PdCu$_{8}$ in I4/mmm, no. 139 was studied in r2SCAN, where its mean atomic volume equals 12 Å³/atom.
Ba3Rh2BiO9 in P-3m1 was studied in optB88-vdW, where its largest on-site spin moment equals 0.846 μB.